DFT results

L21 HfPd<sub>2</sub>In
functional: DFT-HSE06
lowest zone-center optical phonon frequency (negative if imaginary): 82.92 1/cm

Hf2 S2 Se4 Ti1 (C2/m)
functional: rVV10
mean atomic volume: 24 Å3/atom

Al3 Cu2 Pd1 Zr3 (P-62m)
functional: MACE-MPA-0 (machine-learned potential)
elastic stiffness constant C<sub>44</sub>: 71.19 GPa
Poisson's ratio (Hill): 0.293
polycrystalline longitudinal sound velocity: 5.393 km/s
transverse wave speed c<sub>T</sub> in a polycrystalline solid: 2.917 km/s
Debye temperature Θ<sub>D</sub> from the average sound velocity: 375.3 K

Mg1 Sb2 Sr2 (Cmc2<sub>1</sub>)
functional: PET-MAD-S 1.6 (machine-learned potential)
mean atomic volume: 34 Å3/atom

Au1 Bi1 F4 (I4<sub>1</sub>/amd)
functional: DFT-r2SCAN
static dielectric constant κ: 49

Al5 Ga1 Sn1 (P4/mmm)
functional: DFT-PBEsol
E<sub>f</sub>: 0.1 eV per atom

Lu1 O2 (P-1)
functional: HSEsol
calculated band gap: 0.0 eV

Be1 Se2 Zn1 (P-4m2)
functional: DFT-HSE06
calculated band gap: 3.5 eV

Au1 In5 La1 (P4/mmm)
functional: vdW-DF3-opt1
E<sub>f</sub>: -0.4 eV per atom

Li1 Na2 S4 Ta1 (P-42m)
functional: DFT (LDA)
bulk modulus B: 11 GPa

Cs1 La1 Te2 (R3m), ε_[11-20] = -2.4%, uniaxial
functional: MACE-MPA-0+D3(BJ) (machine-learned potential)
ΔE vs. the undeformed cell: 2.712 meV per atom
σ (uniaxial, tension positive): -0.840 GPa

Cd1 Li1 Na1 O2 (C2/m), +2.25% (001) biaxial strain
functional: HSEsol
calculated band gap: 2.4 eV